Computed values

compound & symmetry & system & theory & result \\
\hline
WRu2Si & P4/mmm & - & HSE06 & density of states within about 0.2 eV of the Fermi level 0.376 states/eV per atom; mean Fermi velocity 7.161 10⁵ m/s \\
gamma′-TaCo$_3$ & - & - & HSE06 & density of states within about 0.2 eV of the Fermi level 0.340 states/eV per atom; mean Fermi velocity 4.508 10⁵ m/s \\
Y$_2$CuAl$_3$ & Cm, No. 8 & - & rev-vdW-DF2 & density of states within about 0.2 eV of the Fermi level 0.667 states/eV per atom \\
VFeF$_6$ & R$\bar{3}$, No. 148 & - & PBEsol+SOC & density of states within about 0.2 eV of the Fermi level 0.616 states/eV per atom; largest spin moment on one atom 3.876 μB; largest orbital moment on one atom, in size 0.065 μB \\
LaAu4ZnIn & I-4m2 & - & HISS & density of states within about 0.2 eV of the Fermi level 0.347 states/eV per atom \\
Y$_3$TiO & Pm$\bar{3}$m, No. 221 & - & PBEsol & density of states within about 0.2 eV of the Fermi level 1.276 states/eV per atom; spin polarisation near the Fermi level 7.72 %; shear modulus (Hill average) 41.84 GPa; Young's modulus (Hill average) 105.0 GPa; elastic constant C11 107.3 GPa; elastic constant C12 53.29 GPa \\
Ta$_2$W$_4$Mo & R$\bar{3}$m, No. 166 & - & PBEsol & density of states within about 0.2 eV of the Fermi level 0.386 states/eV per atom; shear modulus (Hill average) 126.3 GPa; Young's modulus (Hill average) 330.1 GPa; elastic constant C11 452.8 GPa; elastic constant C12 198.1 GPa; elastic constant C13 210.0 GPa \\
1T-TiSe$_2$ & - & under uniaxial strain of +1.2% in the [1$\bar{1}$00] direction & r²SCAN & density of states within about 0.2 eV of the Fermi level 0.227 states/eV per atom; mean Fermi velocity 3.106 10⁵ m/s \\